{"formula": "AgIn5Se8", "sg": "P-42m", "xc": "PET-OMAD-S+D3(BJ) (machine-learned potential)", "ΔEf [eV atom⁻¹]": -0.40}
{"formula": "ordered SnS0.2Se0.8", "sg": "C2/m", "xc": "DFT (LDA)", "remark": "doubtful: it includes the strain energy of another functional's geometry", "ΔEf [eV atom⁻¹]": -0.45}
{"formula": "Rh6IrFe2", "sg": "C2/m", "xc": "DFT-r2SCAN", "ΔEf [eV atom⁻¹]": -0.04}
{"formula": "Co3FeScZr3", "sg": "C2/c", "xc": "DFT-r2SCAN", "ΔEf [eV atom⁻¹]": -0.29}
{"formula": "PtMoHf2Si2", "sg": "Pmc2_1", "xc": "rev-vdW-DF2", "remark": "doubtful: it includes the strain energy of another functional's geometry", "ΔEf [eV atom⁻¹]": -0.80}
{"formula": "CuLaSrSe3", "sg": "P2_1/m", "xc": "WC", "remark": "doubtful: it includes the strain energy of another functional's geometry", "ΔEf [eV atom⁻¹]": -1.56}
{"formula": "Cr2WPt", "sg": "Ama2", "xc": "DFT-r2SCAN", "remark": "doubtful: it includes the strain energy of another functional's geometry", "ΔEf [eV atom⁻¹]": 0.11}
{"formula": "Cu3Pt6W2Mo", "sg": "Cmmm", "xc": "optPBE-vdW", "ΔEf [eV atom⁻¹]": -0.27}
{"formula": "Ti2Si", "sg": "I4/mcm", "xc": "DFT-PBEsol", "ΔEf [eV atom⁻¹]": -0.73}
{"formula": "WO2Cl2", "sg": "Cc", "xc": "DFT (LDA)", "remark": "doubtful: it includes the strain energy of another functional's geometry", "ΔEf [eV atom⁻¹]": -1.84, "experimental value": "WO2Cl2 (phase not stated): formation enthalpy -780 kJ/mol (298 K)"}
{"formula": "Ta4CoIr3Ge4", "sg": "R3m", "xc": "DFT-PBEsol", "ΔEf [eV atom⁻¹]": -0.26}
{"formula": "K2BiSbS2Se2", "sg": "Cm", "xc": "DFT-r2SCAN", "remark": "doubtful: it includes the strain energy of another functional's geometry", "ΔEf [eV atom⁻¹]": -0.85}